DFT results

Crystal; Symmetry; System; Method; Result
Ca2GeI6; R-3m; on the lattice of Sr2GeI6; r2SCAN+D3(BJ); "nearest-neighbor distance averaged over all atoms 3.133 Å; average distance from the Ca site to its 6 nearest neighbors 3.156 Å"
tetragonal lithium oxide; P42/mnm, no. 136; biaxially strained by -3.6% in the (110) plane, cell otherwise fixed; DFT (r2SCAN); "nearest-neighbor distance averaged over all atoms 1.836 Å; shortest O–X distance (X in the first shell) 1.815 Å; d_max from O to its first coordination shell 1.884 Å"
delafossite PdCoO2; R-3m; +1.2% shear strain between [11-20] and [0001]; DFT (r2SCAN); "nearest-neighbor distance averaged over all atoms 1.918 Å; shortest Co–X distance (X in the first shell) 1.891 Å; d_max from Co to its first coordination shell 1.894 Å"
cubic Hf8CN; Fm-3m, no. 225; in the Ti8CN lattice; DFT (r2SCAN); "nearest-neighbor distance averaged over all atoms 2.263 Å; mean first-shell distance at the Hf site 2.673 Å"